Formula  Space group  System  Method  Remark  ΔEf [eV atom⁻¹]
rhombohedral SnGeSTe  R3m  -  PBE  doubtful: it includes the strain energy of another functional's geometry  -0.21
tetragonal CdTeMoO6  P-42_1m  freestanding sheet, 1-layer  PBE+D3(BJ)  -  -1.52
monoclinic In2GaAlO6  Cm  -  RPBE  doubtful: it includes the strain energy of another functional's geometry  -1.68
Ba6SiGeO10  I-42m  -  LDA  doubtful: it includes the strain energy of another functional's geometry  -3.00
orthorhombic Ir5Co3Al8  Amm2  -  PET-OMat-S (machine-learned potential)  -  -0.82
monoclinic WMo3S8  Cm  -  PBE+D3(BJ)  -  -0.99
Mg3SSeTe  P3m1  -  r2SCAN  doubtful: it includes the strain energy of another functional's geometry  -1.35
InAl2Sb3  P3m1  -  PBEsol  -  -0.09
orthorhombic La3NbO7  Cmcm  -  SevenNet-0+D3(BJ) (machine-learned potential)  -  -3.38
Ni3Te4  C2/m  -  MACE-MPA-0 (machine-learned potential)  -  -0.24
rhombohedral Sn2GeSi  R3m  -  PBEsol  -  0.17
HfMn3Fe3Si4Ge2  P1  -  r2SCAN  not the ground state; doubtful: it includes the strain energy of another functional's geometry  -0.33
monoclinic HfTaSe2Te2  Pm  freestanding sheet, 1-layer  PBE  doubtful: it includes the strain energy of another functional's geometry  -0.79
YCl  R-3m  sheet, 1 layer  PET-MAD-S 1.6 (machine-learned potential)  doubtful: it includes the strain energy of another functional's geometry  -1.71
orthorhombic MnFeSSe  Pmm2  freestanding sheet, 1-layer  r2SCAN  doubtful: it includes the strain energy of another functional's geometry  -0.30
rhombohedral LiFe6Si2Ge2  R3m  -  PBEsol  -  -0.31